DFT (LDA) gives HfSiC2 in No. 160 (+0.5% biaxial strain in the (0001) plane) an energy difference ΔE with respect to the unstrained lattice of 0.671 meV atom⁻¹ and an average in-plane stress (σ_xx + σ_yy)/2 (tensile > 0) of 1.725 GPa.